According to B3LYP-D4/C-PCM with no outer waters, [MoO₂(H₃SiO₄)₂(OH)]⁻(aq) (trigonal bipyramidal, singlet, ligand bound by 2 O, protonated at O ×6; ligand, in any protonation state: silicate) has a shortest bond length d(Mo–O) between the Mo centre and the ligand of 1.975 angstrom, a longest bond length from Mo to the ligand's O of 2.000 Å, a shortest bond length from Mo to oxo of 1.709 Å, a longest bond length from Mo to oxo of 1.722 Å and a molybdenum–hydroxide bond length of 1.951 angstrom. According to B3LYP-D4/C-PCM with no outer waters, the aqueous [MoO(O₂)₃]²⁻ ion (roughly pentagonal bipyramidal, singlet, ligand bound by 6 O; ligand, in any protonation state: peroxide) has a shortest bond length d(Mo–O) between the Mo centre and the ligand of 1.942 angstrom, a longest bond length from Mo to the ligand's O of 2.027 Å and a Mo–O(oxido) bond length of 1.718 angstrom.